KO4Cl (I-42m, No. 121) / LDA / formation enthalpy -0.98 eV/atom [experimental value: KO4Cl (Pnma): formation enthalpy = -432.8 kJ/mol (298.15 K)]
WRuCoPt (Pmmm, No. 47) / r²SCAN (remark: without LO-TO splitting) / highest-frequency Γ mode without LO–TO splitting 226 cm^-1
YCo2P2 (Fmmm, No. 69) / PBEsol+DMFT / computed E_gap 0.00 eV
TiNbMo (Imma, No. 74) / SevenNet-0 (machine-learned potential) / incompressibility 182 GPa
NiSn2 (Fm-3m, No. 225) / OFR2 / N(E) within ~0.2 eV of EF 0.389 states/eV per atom / ⟨vF⟩ 8.332 10⁵ m/s
Pt6ZnSb (Fm-3m) / PBEsol / Poisson's ratio νH in the Hill approximation 0.370 / polycrystalline longitudinal sound velocity 4.201 km s⁻¹ / polycrystalline transverse sound velocity 1.908 km s⁻¹ / θD^el 257.4 K
CdHgZn2S4 (Amm2, No. 38) / PBEsol (remark: doubtful) / εs 12.0
In3Al3P2As4 (P3m1, No. 156) / rMS-RPBEl / atomic volume 25.2 Å³/atom
V2H (C222, No. 21) / PBEsol / N(E) within ~0.2 eV of EF 0.657 states/eV per atom / ⟨vF⟩ 3.518 10⁵ m/s / shear modulus (VRH average) 47.64 GPa / polycrystalline Young's modulus (Hill) 132.5 GPa / ħω_p (directional average) 5.340 eV / direction-averaged resistivity scaling figure of merit (ρ0λ) 7.421 10⁻¹⁶ Ω m²
A15 V3Pt, (001) plane strained biaxially by +0.8% / MEAM (force field) (remark: without LO-TO splitting) / highest-frequency Γ mode without LO–TO splitting 265 cm^-1
Gd3GaO (Pm-3m, No. 221), uniaxial [001] strain of -1.2% / HSE06 (remark: not the ground state) / total magnetic moment per atom 4.51 μ_B/atom
CrB4 (Pnnm, No. 58) / HSE06 / computed E_gap 0.00 eV